Calculated properties

r2SCAN meta-GGA gives O on C's site with added H near the SiO2/4H-SiC(11-20) interface (2.5 Å into the 4H-SiC from interface 1) (remark: one site in one model; the same calculation in HSE06 missed its lab check) an ε(+1/-1) − E_VBM, 4H-SiC of 2.27 eV.

RPBE//rev-vdW-DF2 predicts that the reaction Rh(EtCp)(chd)* → Rh(chd)* + (EtCp)* on Rh(100) (chd: 1,3-cyclohexadiene) (remark: this method puts whole depositions too far uphill) has a ΔE_rxn (species adsorbed separately) of -2.03 eV.

transition-state theory on HSE06-D3(BJ)//r2SCAN+rVV10 gives the ligand transfer O* + NbCl5 → O-NbCl4* + Cl*, which hands Cl to a top Al atom (originally bonded to 3 O) on adsorbate-free amorphous Al2O3 (1.11 nm² cell) (remark: not checked against measurements; a higher saddle may lie on the way; a ligand has nearly transferred in the adsorbed state; one patch of a glass that a learned potential made) a log10 of the surface reaction rate constant in s⁻¹ at 150 °C, from the adsorbed state of 2.7, a log10 of the surface reaction rate constant in s⁻¹ at 250 °C, from the adsorbed state of 4.5 and a log10 of the surface reaction rate constant in s⁻¹ at 350 °C, from the adsorbed state of 5.7.

DD-r2SCAN predicts that B on Mg's site next to Ti on Mg's site in MgO (Fm-3m) (in its lowest form at each charge) (remark: the supercell may bias an open shell's anisotropy; not checked against measurements) has a P_min (q = +1, EF at VBM), lowest principal value of the elastic dipole tensor Pij (P > 0 for expansion) of 4.3 eV, a P2 (principal elastic dipole components ordered P1 ≤ P2 ≤ P3, positive = expansive), q = +1, EF = E_VBM of 7.3 eV and a maximum principal elastic dipole, charge +1, EF − E_VBM = 0 (positive for expansion) of 11.2 eV.

r2SCAN meta-GGA gives a-La2O3/a-HfO2 interface with a nearby oxygen vacancy (3.2 Å into the amorphous HfO2 from interface 2, at a site bonded to 3 Hf) (remark: one site in one model; a metastable level in HSE06; not converged with the cell's size; a lower structure may be missing; the same calculation in HSE06 missed its lab check) a thermodynamic charge-state transition energy (+2/+1) measured from the valence band top of amorphous La2O3 of 2.67 eV.

r2SCAN with semicore states predicts that an O atom (bonded to 3 In and 1 Zn at 1.99 to 2.21 Å) in a-InGaZnO (In:Ga:Zn = 3:1:1) (defect-free, quenched sample 7) (remark: such values missed their lab check; a learned potential made the glass) has a ¹⁷O quadrupole coupling C_Q (eQV_zz/h) of -1.67 MHz.

r2SCAN ΔSCF on r2SCAN+rVV10 geometries predicts that a surface O atom (bonded to Si, and to Si of the adsorbate; level with the adsorbate-free surface's top heavy atom) beside the adsorbed product of the step O-SiH2(NEt2)* + O3 → O-SiH2(NEtCHMe-OOOH)* (earlier: SiH2(NEt2)2 binds at O-H and loses NEt2 as HNEt2) on α-cristobalite SiO2 (101) with silanol number αOH = 4.9 nm⁻² (single silanols) (coverage 0.61 per nm²) (remark: its lab check passed, but had no case like this; the product may have lower forms) has an O 1s core-level binding energy (CLBE, from the surface's pre-adsorption vacuum level, aligned to one measured peak) of 537.70 eV, a XPS chemical shift of O 1s from the substrate component of -0.27 eV, an initial-state contribution to the O 1s core-level shift relative to the substrate peak of -0.18 eV and an O 1s core-level shift from the substrate line (final-state part only) of -0.09 eV.

PBEsol (partly with r2SCAN force constants) + T-matrix and Boltzmann transport predicts that Pt(i) in diamond-cubic Ge (neutral, 1e20 defects/cm³) (remark: the same calculation in r2SCAN missed its lab check; from a small supercell, whose images affect the defect strongly; the host's gap nearly or wholly closes in this functional; rough, as an atom is too loosely held to be harmonic; sensitive to a small gap between the defect's levels) has a phonon heat conductivity at a temperature of 200 K of 29.9 W/m-K, a phonon heat conductivity at a temperature of 400 K of 18.1 W/m-K and a phonon heat conductivity at a temperature of 600 K of 13.0 W/m-K.

r2SCAN on HSE06 geometries predicts that Ag on Hf's site in HfZrO4 (Pc) (polar orthorhombic phase, Hf and Zr in alternate (001) planes, charge 0, spin 1/2, about C1 symmetry, nucleus: O with 2 Zr at 2.09 to 2.10 Å, 1 O at 2.20 Å, 1 Ag at 2.53 Å and 1 Hf at 2.69 Å, with the most spin) (remark: in a test radical the isotropic part was over 25% off the all-electron value) has a ¹⁷O isotropic hyperfine coupling constant of -72.1 MHz and an anisotropic ¹⁷O hyperfine coupling constant b (A∥ = a + 2b) of -85.1 MHz.

DFT (PBEsol) predicts that the band of the bend of SiH bonded to three Si (mixed with the symmetric Si-C stretch of CH3 bonded to Si; 2 modes per cell) at the reacting site after the step Si-H* + SiMe3Cl → Si-SiMe3* + HCl on Si(100)-(2×1), with one H on each dimer atom (1.2 nm² cell) (remark: not checked against measurements; the product may have lower forms) has an IIR per cell (E ⊥ surface) of 4.6 km/mol.

r2SCAN meta-GGA predicts that Mg diffusion via vacancies in tetragonal intermetallic Ru2Al3 (I4/mmm) (on Al's site, paired with a vacancy of Al) (remark: this method missed its lab check; an upper bound) has an activation energy of diffusion at a fixed vacancy concentration of 1.00 eV.

HISS + transition-state theory with a kT/h prefactor gives a vacant oxygen site near the boundary between (11-20)-oriented ZnO and its amorphous Al2O3 overlayer (3.8 Å into the ZnO from interface 1, total charge +2, reaction: H in the O vacancy + H on a nearby anion → the vacancy + H2) (remark: one path at one site in one model; not checked against measurements) a log10 of the forward rate constant (s⁻¹) from the ZPE-corrected barrier at 125 °C of -13.5, a log10 of the forward rate constant (s⁻¹) from the ZPE-corrected barrier at 400 °C of -2.5, a log10 of the backward rate constant in s⁻¹, including ZPE correction, at 125 °C of 5.4 and a log10 of the backward rate constant in s⁻¹, including ZPE correction, at 400 °C of 8.7.

B3LYP-D4/C-PCM with no outer waters gives the [AsO(C6H4O2)]⁻ anion in water (trigonal pyramidal, singlet, ligand bound by 2 phenolic O; ligand, in any protonation state: catecholate) a highest harmonic vibrational frequency of 3198 cm⁻¹.

DD-r2SCAN predicts that the O(N)-Ti(Al) associate in 2H-AlN (in its lowest form at each charge) (remark: not checked against measurements) has a transition level ε(1+/0) measured from the VBM of 4.46 eV, a pressure coefficient of the (+1/0) transition level relative to the valence band maximum of 14 meV/GPa and a d[EC − ε(+1/0)]/dP of 30 meV/GPa.

binary-encounter-Bethe (BEB) theory on Hartree-Fock orbitals with an ωB97M-V threshold gives gaseous Al(MeCp) (name: (methylcyclopentadienyl)aluminium) (remark: this method missed its lab check) a total electron ionization (EI) cross-section maximum of 16.8 Å².

a mean-field microkinetic model on RPBE//rev-vdW-DF2 (worse than guessing on published processes) predicts that the Ru(C6H6)(chd)/CH3OH thermal ALD process for Ru on Ru(10-15) (doses: 10 Pa for 2 s then 100 Pa for 10 s, with 5 s purges, chd: 1,3-cyclohexadiene) (remark: this model missed its lab check; every site acts as a step edge in the model; the precursor already loosens a ligand as it lands; the model has no sink for the precursor's carbon, so any that stays limits growth; near this end, growth that counts as self-limited may still rise with the dose) has a lower limit of the ALD temperature window (scanned from 50 to 400 °C) of 225 °C.

r2SCAN meta-GGA predicts that P_In point defect close to the Al2O3/InP(001) interface, In-terminated on the InP side (3.0 Å into the InP from interface 1, the upper cation-terminated (001) face of InP against Al2O3, at a site bonded to 4 P) (remark: one site in one model; shallow levels aren't counted; includes a wider rearrangement of the stack) has an equilibrium charge state with EF = E_VBM of InP of 2 e and a stable charge state at the CBM of InP of 0.00 e.

ωB97M-V/SMD//B3LYP-D4 gives oxidation of Si(OSiH3)(SiH3)2-H at its Si-H bond by the ClO⁻ anion in aqueous solution (Si native oxide cluster model) (3 further explicit waters, etchant at 1 mol/L, multistep oxidation) (remark: this method missed its lab check; the change with temperature is unreliable; only the oxidant's O transfer was searched, and its Cl transfer may be much faster) a Gibbs free energy of activation ΔG‡ at 80 °C for the greatest climb from the reactants or any previously reached minimum of 76.5 kJ mol⁻¹ and a log10 k (Eyring, per bond, k in s⁻¹, 80 °C, 1 M etchant) of 1.5.

HSE06 ΔSCF on r2SCAN+rVV10 geometries predicts that a surface Ge atom (bonded to H and 2 Ge, and to Cl of the adsorbate; 1.6 Å below the adsorbate-free surface's top heavy atom) beside reacted Cl2 (split into Cl (on Ge) and Cl (on Si)) on Si0.5Ge0.5(100), with OH on each dimer's Si and H on its Ge, on alternate sides of the row (coverage 0.82 per nm²) (remark: one random arrangement of the alloy; a 3p hole stands in for the 3d one; other products may be lower) has a Ge 3d5/2 core-level binding energy (CLBE, from the surface's pre-adsorption vacuum level, aligned to one measured peak) of 34.33 eV and a XPS chemical shift of Ge 3d5/2 from the substrate component of 0.91 eV.

optB88-vdW on rev-vdW-DF2 geometries predicts that an ordered monolayer of the amine C8H19N (R-NH2 → RNH2*, R = octyl) on bare CoSi2(111), ending in a Si-Co-Si trilayer (3.28 molecules per nm², 2 per cell) (remark: this kind of calculation missed its lab check; such changes were mostly too negative; noisy by about 0.05 eV) has a work-function modification Δϕ due to the coating of -2.77 eV.

r2SCAN meta-GGA predicts that Sb diffusion via vacancies in cubic intermetallic Al3Sc (Pm-3m) (on Al's site, paired with a vacancy of Al) (remark: this method missed its lab check) has an activation energy of diffusion at a fixed vacancy concentration of 0.72 eV.

r2SCAN meta-GGA predicts that diffusion of the pair of substitutional P and a vacancy on Al sites along the Σ3 (111)[1-10] symmetric tilt grain boundary in CsCl-type IrAl (remark: not checked against measurements) has an energy change on moving the defect from bulk IrAl to the boundary (negative if energetically favourable) of -0.64 eV.

rev-vdW-DF2 predicts that an ordered monolayer of the amine C6H7N (R-NH2 → RNH2*, R = phenyl) on bare NiAl(110) (4.33 molecules per nm², 2 per cell) (remark: this kind of calculation missed its lab check) has an adlayer thickness from the outermost atom of the uncoated surface to that of the adsorbates, disregarding hydrogen of 5.9 Å.

rev-vdW-DF2 predicts that the bond-breaking step SiH2N(CH3)2* → N(CH3)2* + SiH2* on the Mo/Si-terminated (110) slab of tetragonal MoSi2 (remark: not checked against measurements) has a ΔE_rxn (species adsorbed separately) of 0.01 eV.

r2SCAN ΔSCF on r2SCAN+rVV10 geometries gives a surface N atom (bonded to 3 Si, and to Al of the adsorbate; 1.5 Å below the adsorbate-free surface's top heavy atom) beside the adsorbed product of the step AlMe2(OiPr) → AlMe(OiPr)* + Me* on clean β-Si3N4(0001) surface (coverage 0.67 per nm²) (remark: its lab check passed, but had no case like this; the surface is metastable, as it has a lower form; the product may have lower forms) a N 1s core-level binding energy (CLBE, from the surface's pre-adsorption vacuum level, aligned to one measured peak) of 402.88 eV, a XPS chemical shift of N 1s from the substrate component of 0.24 eV, an initial-state contribution to the N 1s core-level shift relative to the substrate peak of 0.33 eV and a N 1s core-level shift from the substrate line (final-state part only) of -0.09 eV.

TASK on r2SCAN geometries gives AlSb (F-43m) with O on 3.12% of the Sb sites (5.4×10²⁰ cm⁻³) (periodic array of neutral dopants, at the undoped r2SCAN+rVV10 lattice, site symmetry 3m, no spin-orbit coupling) (remark: not checked against measurements) a total magnetization per dopant atom of 1 Bohr magnetons, a magnetic moment of the oxygen atom of 0.03 Bohr magnetons and a magnetic moment on the ligands of O of 0.21 Bohr magnetons.

r2SCAN meta-GGA predicts that a Ga atom (bonded to 5 O; 3.86 Å from the defect) at an O vacancy with one H 2.4 Å away (charge -1; as H on metal; the missing O was bonded to 4 Ga; the metals nearest to the vacant site are Ga at 1.2 Å, Ga at 1.5 Å, Ga at 3.2 Å, Ga at 3.4 Å and Ga at 3.4 Å) in Ga2O3 in the amorphous state (remark: such values missed their lab check; a learned potential made the glass; metals trap two of the electrons) has a C_Q (e²qQ/h) of ⁷¹Ga of 14.2 MHz and a quadrupolar asymmetry of 0.74.

RPBE//r2SCAN+rVV10 gives the ligand transfer F* + SnCl4 → Cl* + SnFCl3, which hands Cl to a top Zr atom (originally bonded to 6 F) on (-111) crystal plane of beta-phase ZrF4, as a surface (1.80 nm² cell) (remark: not checked against measurements) an adsorption energy of the unreacted molecule (negative = exothermic) of 0.33 eV, a ΔE_rxn (separated reactants → separated products) of 0.64 eV, a reaction energy with products still adsorbed, relative to the separated reactants of 1.47 eV and a desorption energy of the product molecule of -0.82 eV.

PBEsol ΔSCF on r2SCAN geometries gives the V(O)-H(i) associate in tetragonal HfSiO4 (I41/amd) (charge -3, atom: O with 1 Si at 1.58 Å and 1 Hf at 1.99 Å, 4.3 Å from the defect) (remark: such values missed their lab check) a ΔEB(O 1s) relative to the perfect crystal of -1.54 eV.

LAK on r2SCAN geometries gives an In atom (bonded to 6 O; 2.56 Å from the defect) at interstitial H (charge +1; as a hydroxyl; nearest metals Zn at 2.5 Å, In at 2.6 Å, Zn at 2.7 Å, Ga at 2.9 Å and Zn at 2.9 Å) in a-InGaZnO (In:Ga:Zn = 2:1:1) (remark: such values missed their lab check, which had only other elements; a learned potential made the glass; includes a lasting rearrangement of the glass) an indium-115 quadrupolar coupling C_Q of 186 MHz.

ωB97M-V/SMD//B3LYP-D4 predicts that the aqueous cleavage of the Si-O bond of Si(OH)3-OGe(OH)3 (a cluster model of SiGe's oxide) by HF with HCl (3 further explicit waters, etchant at 1 mol/L, its parts already together, associative path) (remark: this method missed its lab check) has a free energy of the product complex with respect to the isolated reactants at 25 °C of -7.2 kJ mol⁻¹.

HSE06 hybrid DFT predicts that freestanding 1T-HfSe2 monolayer with one K adatom (remark: a shallow level, mostly set by the cell's size; depends on the cell's size; such values missed their lab check) has a transition level ε(1+/0) measured from the VBM of 1.14 eV, a transition level ε(1+/0) measured down from the CBM of 0.22 eV and a (+1/0) transition level referenced to vacuum of -5.00 eV.